Q: What does DD-PBE0 on HSE06 geometries give for the Zr–vacancy complex ($\mathrm{Zr_{Y}}$–$\mathrm{Vac_{O}}$) in cubic yttria (charge 0, spin 1/2, on the Y site with 6 O at a mean 2.28 Å, about C1 symmetry, nucleus: O with 4 Y at 2.26 to 2.31 Å, 5.73 Å from the atom with the most spin)?
A: The ¹⁷O isotropic hyperfine coupling constant is -7.77 MHz, the ¹⁷O dipolar hyperfine coupling T (A∥ = a$_{iso}$ + 2T) is -1.42 MHz, the ¹⁷O NQCC is -0.78 MHz and the Voronoi spin population of the atom is 0.028 electrons.

Q: What does ωB97M-V with measured sublimation enthalpies and rev-vdW-DF2's formation energy of the solid give for the reaction 9 Cu(hfac)(vtms)(g) + 67 [Al(CH3)2Cl]2(g) + 117/2 H2(g) → Cu9Al4(s) + 63 AlH(CH3)2(g) + 67 Al(CH3)Cl2(g) + 9 vtms(g) + 18 C2H2(g) + 18 CO(g) + 66 CH3(g) + 54 HF(g) (hfac: hexafluoroacetylacetonate, vtms: vinyltrimethylsilane, SiC5H12) (remark: this method missed its lab check)?
A: The Δ$_{r}$H(298 K) is 267.73 eV.